Computed values

With r2SCAN with HSE06 band edges, we obtain for interstitial N in MgZrN2 (space group I41/amd) (in the growth that favours it most) (remark: further charges may be stable) a formation energy with Fermi level at valence band top (charge +3) of 2.36 eV, a formation energy with Fermi level at valence band top (charge +2) of 2.75 eV, a formation energy with Fermi level at valence band top (charge +1) of 3.40 eV, a formation energy with Fermi level at valence band top (charge 0) of 4.21 eV and a formation energy with Fermi level at valence band top (charge -1) of 5.44 eV.
With r2SCAN with HSE06 band edges, we obtain for a P vacancy (V(P)) in skutterudite CeFe4P12 (in the growth limit that most favours this defect) a formation energy with Fermi level at valence band top (charge +3) of 3.00 eV, a formation energy with Fermi level at valence band top (charge +2) of 2.34 eV and a formation energy with Fermi level at valence band top (charge +1) of 2.75 eV.
With r2SCAN with HSE06 band edges, we obtain for Se on As's site in CdAl4As4Se (space group R3m) (site 3a at 0 0 0.05, in the growth that favours it most) a formation energy with Fermi level at valence band top (charge +1) of -0.93 eV and a formation energy with Fermi level at valence band top (charge 0) of 1.26 eV.
With r2SCAN with HSE06 band edges, we obtain for a Ca vacancy (V(Ca)) in double perovskite Ca2ScSbO6 (in the growth limit that most favours this defect) (remark: further charges may be stable) a formation energy with Fermi level at valence band top (charge +4) of 1.82 eV, a formation energy with Fermi level at valence band top (charge +2) of 1.89 eV, a formation energy with Fermi level at valence band top (charge +1) of 3.23 eV, a formation energy with Fermi level at valence band top (charge 0) of 4.50 eV, a formation energy with Fermi level at valence band top (charge -1) of 5.20 eV and a formation energy with Fermi level at valence band top (charge -2) of 6.73 eV.
Calculations on a Tb atom occupying a Sr lattice site (Tb(Sr)) in orthorhombic Sr2TaN3 (space group Cmc21) (in the growth limit that most favours this defect) with r2SCAN with HSE06 band edges (remark: further charges may be stable) yield a formation energy with Fermi level at valence band top (charge +1) of -2.04 eV.
With r2SCAN+rVV10 with HSE06 band edges, we obtain for a S atom occupying a P lattice site (S(P)) in wurtzite InP (space group P63mc) (in the growth limit that most favours this defect) a formation energy with Fermi level at valence band top (charge +1) of -0.68 eV and a formation energy with Fermi level at valence band top (charge 0) of 0.79 eV.
With r2SCAN with HSE06 band edges, we obtain for Sc on Zn's site in ZnInGaO4 (space group R3m) (in the growth that favours it most) (remark: further charges may be stable) a formation energy with Fermi level at valence band top (charge +1) of -2.59 eV and a formation energy with Fermi level at valence band top (charge 0) of 0.39 eV.
Calculations on Na vacancy in Na2BeB2O5 (space group C2/c) (in the growth that favours it most) with r2SCAN with HSE06 band edges (remark: further charges may be stable) yield a formation energy with Fermi level at valence band top (charge 0) of 1.80 eV and a formation energy with Fermi level at valence band top (charge -1) of 3.87 eV.
Calculations on a native Hf interstitial (Hf(i)) in triclinic Y4Hf3O12 (space group P-1) (in the growth limit that most favours this defect) with r2SCAN with HSE06 band edges (remark: further charges may be stable) yield a formation energy with Fermi level at valence band top (charge -2) of 17.03 eV.
With r2SCAN with HSE06 band edges, we obtain for a N atom occupying a S lattice site (N(S)) in cubic ordered ZnSe0.875S0.125 (space group F-43m) (in the growth limit that most favours this defect) a formation energy with Fermi level at valence band top (charge +1) of 3.22 eV, a formation energy with Fermi level at valence band top (charge 0) of 2.75 eV and a formation energy with Fermi level at valence band top (charge -1) of 2.87 eV.
With r2SCAN with HSE06 band edges, we obtain for F on O's site in CaSc2O4 (space group Cmcm) (site 4c at 0 0.45 0.25, in the growth that favours it most) (remark: further charges may be stable) a formation energy with Fermi level at valence band top (charge +1) of -4.08 eV.
With r2SCAN with HSE06 band edges, we obtain for Sn on Bi's site in Bi3SbO7 (space group P-1) (site 2i at 0.26 0.54 0.37, in the growth that favours it most) a formation energy with Fermi level at valence band top (charge +1) of 0.36 eV, a formation energy with Fermi level at valence band top (charge 0) of 2.06 eV and a formation energy with Fermi level at valence band top (charge -1) of 3.53 eV.
With r2SCAN with HSE06 band edges, we obtain for an O vacancy (Vac(O)) in alpha-Zn2V2O7 (Wyckoff position 8f (0.22, 0.42, 0.11), at the chemical potential limit most favorable to the defect) (remark: further charges may be stable) a formation energy with Fermi level at valence band top (charge +2) of -3.93 eV and a formation energy with Fermi level at valence band top (charge +1) of -1.53 eV.
With r2SCAN with HSE06 band edges, we obtain for a Zr atom occupying a La lattice site (Zr(La)) in langasite-type La3Ga5SnO14 (in the growth limit that most favours this defect) (remark: By its imaginary polar vibration the perfect crystal would distort at 0 K, and these numbers are for the undistorted form) a formation energy with Fermi level at valence band top (charge +2) of -2.53 eV, a formation energy with Fermi level at valence band top (charge +1) of -1.68 eV and a formation energy with Fermi level at valence band top (charge -1) of 6.83 eV.
Calculations on Li in an interstitial position (Li(i)) in CrVO4-type InPO4 (in the growth limit that most favours this defect) with r2SCAN with HSE06 band edges (remark: further charges may be stable) yield a formation energy with Fermi level at valence band top (charge +1) of -2.93 eV.
With r2SCAN with HSE06 band edges, we obtain for Ca vacancy in Ca2B6O11 (space group P21/c) (site 4e at 0.03 0.01 0.28, in the growth that favours it most) a formation energy with Fermi level at valence band top (charge +2) of 2.97 eV, a formation energy with Fermi level at valence band top (charge -1) of 4.72 eV and a formation energy with Fermi level at valence band top (charge -2) of 7.23 eV.